Computed values

CaMg2Pd9 in P4/mmm, No. 123, Au_Pd (site 3 of 4), 1 of 18 replaced / AM05 (remark: doubtful: it includes the strain energy of another functional's geometry) / substitution energy E_sub -0.21 eV
CuAuAgIn2Sn in Pmm2, No. 25 / MS-PBEl / electronic density of states near the Fermi level (within about 0.4 eV) 0.347 states/eV per atom
In2Ga2PAs3 in P-4m2, No. 115 / DFT-r2SCAN / unit cell dimension a 4.122 Å / lattice parameter c 11.72 Å
Sc3PdAg3O8 in C2/m, No. 12, Hg_Ag (site 2 of 2), 1 of 6 replaced / DFT-PBEsol / substitution energy E_sub 0.28 eV
Ca2Ni3AlSi4 in P-4m2, No. 115 / OFR2 / electronic density of states near the Fermi level (within about 0.4 eV) 0.427 states/eV per atom
Ca3Ag4Al7 in P-1, No. 2, neutral Va_Ag (9-fold site), pure-element reservoirs, 28-atom supercell / DFT-PBEsol / E_form 1.28 eV
Ga2Te5 in C2/m, sheet, 1 layer / rVV10 / cleavage energy Ecl 0.39 J m-2
Cd8Se5Te3 in P3m1, No. 156, neutral Va_Se (site 4 of 5), pure-element reservoirs, 48-atom supercell / DFT-HSE06 (remark: doubtful: it includes the strain energy of another functional's geometry) / E_form 3.37 eV
KUF6(11-20) in R-3, No. 148, film thickness 3.8 Å / DFT-PBEsol / electron affinity 4.78 eV
BeGeN2(010) in Pna2_1, No. 33, film thickness 8.9 Å / r2SCAN+rVV10 / electron affinity 3.41 eV
alpha-PbO2-type SnO2 in Pbcn, (110) surface, 3.7 Å film / DFT-r2SCAN / electron affinity 5.72 eV; vs observed: SnO2 (P42/mnm): electron affinity = 5 eV
Mo6AgSe8 in R-3, No. 148, neutral Va_Se (next to 4 Mo), pure-element reservoirs, 30-atom supercell / r2SCAN-L (remark: doubtful: it includes the strain energy of another functional's geometry) / E_form 2.13 eV
Zr2PS2 in R-3m, No. 166, 2D sheet, number of layers: 1 / HSE06+D3(BJ) / calculated band gap 0.00 eV
Nb3N2(10-11) in R-3c, No. 167, film thickness 4.3 Å / DFT-r2SCAN / mean nearest-neighbour distance 2.052 Å / film thickness (nucleus to nucleus) 3.022 Å / minimum interatomic distance 2.000 Å
Cd3ZnSSe3 in Pm, No. 6, neutral Va_Se (site 1 of 3), 32-atom supercell / DFT-HSE06 / calculated largest spacing between adjacent energy levels near the Fermi level 2.083 eV / calculated HOMO-LUMO gap 2.083 eV
LaMnRuC2 in I-4m2, No. 119, neutral Va_Mn, 25-atom supercell / PBEsol+DMFT / max. long-lived d moment (PM state) 0.446 μ_B / largest instantaneous d-electron local moment 1.966 μ_B
In2AlPSb2 in P3m1, No. 156 / r2SCANh / calculated largest spacing between adjacent energy levels near the Fermi level 0.252 eV / calculated HOMO-LUMO gap 0.252 eV
SrMg2InGe in I4mm, neutral Sr vacancy, 25-atom cell, from the pure elements / MACE-MPA-0 (machine-learned potential) / E_form 2.47 eV
PdAu7 in Fm-3m, Pt substituting for Pd, 1 in 4 / MACE-MPA-0 (machine-learned potential) / substitution energy E_sub 0.42 eV
Sb2AsS2 in C2/m, No. 12 / HSE06+D3(BJ) / calculated largest spacing between adjacent energy levels near the Fermi level 0.610 eV / calculated HOMO-LUMO gap 0.610 eV
Ba4Ca2FeRuSe12 in C2/m, No. 12 / SOGGA / maximum local spin moment 3.006 μ_B
Cu2TeBr6 in R-3, No. 148 / DFT (LDA) / calculated band gap 1.41 eV
MnPd2Au in P4/mmm, neutral Pd vacancy, 32-atom cell / DFT-r2SCAN / electronic density of states near the Fermi level (within about 0.4 eV) 0.373 states/eV per atom / spin polarization near EF -7.17 % / cell spin magnetic moment 36.47 μ_B / maximum local spin moment 4.342 μ_B
CaZnSbH(11-20) in R3m, No. 160, film thickness 8.6 Å / PBEsol+D3(BJ) / electron affinity 3.12 eV
Mo2IrCo in P4/mmm, (110) surface, 7.6 Å film / DFT-PBEsol / electronic density of states near the Fermi level (within about 0.2 eV) 1.078 states/eV per atom
Ba3ScTi2O9 in P-3m1, No. 164, neutral Sc_Ti, 30-atom supercell / PBEsol+U / electronic density of states near the Fermi level (within about 0.4 eV) 0.652 states/eV per atom / spin polarization near EF -1.88 % / maximum local spin moment 0.017 μ_B
Ca2AgN in Cmcm, No. 63 / PET-MAD-S 1.6 (machine-learned potential) / cell volume per atom 20.4 A^3/atom
Ag2Cr2SiS6 in C2/m / DFT-r2SCAN (remark: not the ground state) / unit cell dimension a 5.998 Å / unit cell dimension b 10.37 Å / lattice parameter c 7.177 Å / mass per unit volume 4.044 g/cm³ / mean nearest-neighbour distance 2.332 Å / interaxial angle β in the conventional cell 96.50 °
Co2Si3, slab model of the (0001) surface, slab thickness of about 9 Å / DFT-r2SCAN / electron work function 4.69 eV
V4Rh(010) in C2/m, No. 12, film thickness 6.2 Å / r2SCAN+SOC (remark: doubtful: it includes the strain energy of another functional's geometry) / surface energy γ 2.84 J m-2
SnZnS2, sheet / DFT-HSE06 / calculated largest spacing between adjacent energy levels near the Fermi level 2.537 eV / calculated HOMO-LUMO gap 2.537 eV
Zr6RhAl2 in P-62m, No. 189, Ge_Al, 1 of 6 replaced / DFT-r2SCAN / electronic density of states near the Fermi level (within about 0.4 eV) 0.943 states/eV per atom